{"compound": "VTaO₄", "space_group": "P2₁/c", "method": "DFT-PBEsol", "magnetic moment [μB per atom]": 0.33}
{"compound": "ordered In₀.₇₅Ga₀.₂₅P₀.₅As₀.₅", "space_group": "P4̄m2", "system": "Zn replacing In (site 3 of 3), 1/12 substitution", "method": "DFT-HSE06", "calculated largest eigenvalue gap in the neighborhood of the Fermi level [eV]": 0.847, "calculated E_LUMO − E_HOMO [eV]": 0.000}
{"compound": "CrTiCN", "space_group": "P1̄", "system": "neutral Cr vacancy (next to 4 C and 2 N), supercell of 32 atoms", "method": "DFT-PBEsol", "electronic DOS in a window of about ±0.4 eV centered on the Fermi energy [states/eV per atom]": 0.434, "spin polarization around the Fermi energy [%]": 4.76, "total magnetic moment per cell [Bohr magnetons]": 1.387, "largest local magnetic moment (spin contribution) [Bohr magnetons]": 1.800}
{"compound": "W4AlSe8", "space_group": "F-43m", "method": "DFT-r2SCAN", "a [Å]": 10.22}
{"compound": "TaAu₄", "space_group": "I4/mmm", "method": "PET-MAD-S 1.6 (machine-learned potential)", "remark": "without LO-TO splitting", "top zone-centre optical mode [cm⁻¹]": 158}
{"compound": "CuIn₃(010) surface", "space_group": "P2₁/m", "system": "11.8 Å thin film", "method": "DFT-r2SCAN", "E_surf [J m⁻²]": 0.64}
{"compound": "ZrNb₂Al", "space_group": "P4/mmm", "system": "Sn replacing Al, 1/8 substitution", "method": "DFT-r2SCAN", "electronic DOS in a window of about ±0.4 eV centered on the Fermi energy [states/eV per atom]": 0.875}
{"compound": "Ti2VSn", "space_group": "P4/mmm", "system": "(110) surface, 7.0 Å film", "method": "PET-OMat-S (machine-learned potential)", "E_surf [J m⁻²]": 1.49}